Computed values

We ran PBEsol on rescaled r2SCAN geometries on an unsupported Ø 0.47 nm nanowire with [2-1-10] axial orientation, made of hexagonal palladium silicide Pd2Si (P-62m) (8 atoms per repeat, as Pd5Si3) (remark: this method missed its lab check on elements' work functions; partly reconstructed from the ideal cut) and found that its work function is 4.20 eV.
We ran rev-vdW-DF2 on the F adatom layer on the Si/Ti-terminated TiSi2(131) slab (Strukturbericht C54, bulk lattice parameters a < b < c) (1.11 nm² cell) and found that its work function (0.9 per nm²) is 4.88 eV, its mean Bader charge per adsorbate (0.9 per nm²) is -0.65 e, its work function (3.6 per nm²) is 5.86 eV, its mean Bader charge per adsorbate (3.6 per nm²) is -0.68 e, its work function (5.4 per nm²) is 6.07 eV and its mean Bader charge per adsorbate (5.4 per nm²) is -0.73 e.
We ran rev-vdW-DF2//r2SCAN+rVV10 on initially bare Ir(111), after adsorbing 11.8 N per nm² (0.76 nm² cell) (remark: r2SCAN+rVV10 missed its lab check on level shifts) and found that its work function is 6.77 eV and its change in work function from the unmodified surface is 1.00 eV.
We ran RPBE on rescaled r2SCAN geometries on a self-supporting film (orientation (11-20), thickness 0.27 nm) of hexagonal Ru (P63/mmc) (2 atomic layers) (remark: this method missed its lab check on elements' work functions) and found that its work function is 4.36 eV.
We ran RPBE on rescaled r2SCAN geometries on an unsupported Ø 1.03 nm nanowire with [110] axial orientation, made of cubic Ag (Fm-3m) (14 atoms per repeat) (remark: this method missed its lab check on elements' work functions) and found that its work function is 4.04 eV.
When a self-supporting film (orientation (100), thickness 0.76 nm) of cubic Rh (Fm-3m) (4 atomic layers, with 6.9 Cl atoms/nm² adsorbed in an ordered layer on the top face) is calculated with PBEsol on rescaled r2SCAN geometries (remark: this method missed its lab check on elements' work functions), the work function (mean of the top and bottom faces) is 5.37 eV.
We ran DFT-r2SCAN on a self-supporting film (orientation (110), thickness 0.42 nm) of tetragonal Ti-Al compound TiAl (P4/mmm) (indices of the four-atom cell, 3 atomic layers, both faces Al-terminated) (remark: this method missed its lab check on elements' work functions) and found that its work function is 4.42 eV.
When CH on HfN(100) with mixed Hf/N termination (1.03 nm² cell) is calculated with rev-vdW-DF2 (remark: lies above a mixture of thinner and denser layers in rev-vdW-DF2; the program warned about an electronic state), the work function (3.9 per nm²) is 3.29 eV and the mean Bader charge per adsorbate (3.9 per nm²) is -0.57 e.
When an unsupported Ø 1.71 nm nanowire with [110] axial orientation, made of cubic Mo (Im-3m) (65 atoms per repeat) is calculated with PBEsol on rescaled r2SCAN geometries (remark: this method missed its lab check on elements' work functions), the work function is 4.16 eV.
We ran DFT-PBEsol on a self-supporting film (orientation (111), thickness 0.73 nm) of cubic Co-Al compound CoAl (Pm-3m) (9 atomic layers, both faces Al-terminated) (remark: this method missed its lab check on elements' work functions) and found that its work function is 4.59 eV.
We ran PBEsol on rescaled r2SCAN geometries on a free-standing 5.06 nm thick (110) film of Cu (Fm-3m) (40 atomic layers) (remark: this method missed its lab check on elements' work functions) and found that its work function is 4.48 eV.
We ran RPBE//r2SCAN+rVV10 on initially bare RuAl(110), after adsorbing 1.0 S per nm² (1.00 nm² cell) (remark: r2SCAN+rVV10 missed its lab check on level shifts; r2SCAN+rVV10's magnetism here may be an artefact) and found that its work function is 4.71 eV and its change in work function from the unmodified surface is 0.12 eV.
We ran DFT-r2SCAN on a free-standing 1.26 nm diameter [100] nanowire of WSi2 (I4/mmm) (30 atoms per repeat, as W10Si20) (remark: this method missed its lab check on elements' work functions) and found that its work function is 4.67 eV.
We ran r2SCAN+rVV10 on an Li adatom on free-standing bicrystalline graphene with a pentagon-heptagon tilt boundary, θ = 21.8° (where it lands, in a periodic sheet of 96 atoms) and found that its work function (on the atom's side) is 3.61 eV.
We ran RPBE on rescaled r2SCAN geometries on a self-supporting film (orientation (111), thickness 0.24 nm) of cubic Au (Fm-3m) (1 atomic layer) (remark: this method missed its lab check on elements' work functions) and found that its work function is 5.52 eV.
We ran rev-vdW-DF2 on CH2CHCH2 adsorbed on Pt(111) (1.29 nm² cell) and found that its work function (3.1 per nm²) is 4.28 eV, its mean Bader charge per adsorbate (3.1 per nm²) is -0.04 e, its work function (3.9 per nm²) is 4.20 eV, its mean Bader charge per adsorbate (3.9 per nm²) is -0.08 e, its work function (4.7 per nm²) is 4.01 eV and its mean Bader charge per adsorbate (4.7 per nm²) is -0.09 e.
When an adlayer of atomic I on Si-terminated tetragonal MoSi2(112) (1.24 nm² cell) is calculated with rev-vdW-DF2 (remark: the surface itself rearranges), the work function (5.6 per nm²) is 5.22 eV, the mean Bader charge per adsorbate (5.6 per nm²) is -0.40 e, the work function (6.5 per nm²) is 5.12 eV, the mean Bader charge per adsorbate (6.5 per nm²) is -0.38 e, the work function (7.3 per nm²) is 4.92 eV and the mean Bader charge per adsorbate (7.3 per nm²) is -0.37 e.
We ran r2SCAN+rVV10 on pseudomorphic Co/Cu(111) (3 monolayers) and found that its work function is 5.11 eV, its shortest distance from the first layer to substrate Cu is 2.53 Å, its Bader charge per atom of the first layer is 0.04 e, its magnitude of the top layer's Hirshfeld spin moment per atom is 1.86 μB and its top layer's d-band centre relative to the Fermi level is -1.76 eV.
We ran r2SCAN+rVV10 on a pseudomorphically strained Nb thin film on an adsorbate-free TaC(100) substrate (3 monolayers) and found that its work function is 3.85 eV, its shortest distance from the first layer to substrate C is 2.17 Å, its Bader charge per atom of the first layer is 0.42 e, its magnitude of the top layer's Hirshfeld spin moment per atom is 0.00 μB and its top layer's d-band centre relative to the Fermi level is 0.64 eV.
When N adsorbed on clean NiAl(110), coverage 4.3 nm⁻² (0.92 nm² cell) is calculated with rev-vdW-DF2//r2SCAN+rVV10 (remark: a rebuilt layer, which a real surface needn't reach; r2SCAN+rVV10 missed its lab check on level shifts), the work function is 4.76 eV and the change in work function from the unmodified surface is -0.12 eV.
When a self-supporting film (orientation (110), thickness 0.47 nm) of cubic Nb (Im-3m) (2 atomic layers) is calculated with RPBE on rescaled r2SCAN geometries (remark: this method missed its lab check on elements' work functions), the work function is 4.29 eV.
When Na adatom on substrate-free graphene with a nanopore of four missing atoms (one C and its three nearest neighbours) (where it lands, in a periodic sheet of 68 atoms) is calculated with r2SCAN+rVV10, the work function (on the atom's side) is 4.23 eV.
We ran RPBE//r2SCAN+rVV10 on TiN(111), with a full layer of O in the places of the next N, after adsorbing 9.7 Cl per nm² (0.93 nm² cell) (remark: a rebuilt layer, which a real surface needn't reach) and found that its work function is 5.71 eV and its change in work function from the unmodified surface is 0.34 eV.
We ran PBEsol on rescaled r2SCAN geometries on a self-supporting film (orientation (110), thickness 1.17 nm) of cubic Ta (Im-3m) (5 atomic layers, with 6.5 O atoms/nm² adsorbed in an ordered layer on the top face) (remark: this method missed its lab check on elements' work functions) and found that its work function (mean of the top and bottom faces) is 4.80 eV.